Computed values

TiMoSi6C8 (space group R3m), under 5 GPa pressure by PET-OMat-S (machine-learned potential) → average volume per atom 10.9 Å^3/atom
ordered Mg0.25Cd0.75S0.25Te0.75 (space group P3m1) by r2SCAN meta-GGA → average volume per atom 32.0 Å^3/atom